We ran r²SCAN on HSE06 geometries on the Al(Hf)–W(Hf) center in monoclinic hafnium(IV) oxide (charge 0, spin 1/2, about C1 symmetry, nucleus: O with 1 W at 1.93 Å and 2 Hf at 2.16 Å, 1.93 Å from the atom with the most spin) (remark: the sign means little, as η is near 1) and found that its nuclear quadrupole coupling constant of ¹⁷O is -2.29 MHz.
We ran r²SCAN on HSE06 geometries on the Mg(Al)–Y(Al) center in sapphire (aluminum(III) oxide) (charge +2, spin 3/2, about C1 symmetry, nucleus: O with 3 Al at 1.90 to 1.95 Å, 1 O at 2.18 Å and 1 Mg at 2.41 Å, 2.79 Å from the atom with the most spin) and found that its nuclear quadrupole coupling constant of ¹⁷O is -8.48 MHz and its Voronoi spin population of the atom is 0.564 electrons.
We ran PBEsol on HSE06 geometries on the La(Hf)–Va(O) center in ordered Hf₀.₅Zr₀.₅O₂ in Pc (polar orthorhombic phase, Hf and Zr in alternate (001) planes, charge 0, spin 1/2, on the O site with 2 Hf and 1 Zr at a mean 2.11 Å, about C1 symmetry, nucleus: O with 1 Hf at 2.10 Å, 2 Zr at 2.13 to 2.26 Å and 1 La at 2.49 Å, 5.95 Å from the atom with the most spin) (remark: the sign means little, as η is near 1) and found that its nuclear quadrupole coupling constant of ¹⁷O is -1.26 MHz.
When vanadium (V, which isn't a vacancy) on Ti's site in anatase TiO2 in I41/amd (charge 0, spin 1/2, about Cs symmetry, nucleus: O with 2 Ti at 1.91 to 1.97 Å and 1 V at 1.95 Å, 1.95 Å from the atom with the most spin, mean of 2 alike) is calculated with r²SCAN on HSE06 geometries, the nuclear quadrupole coupling constant of ¹⁷O is -1.62 MHz and the Voronoi spin population of the atom is 0.016 electrons.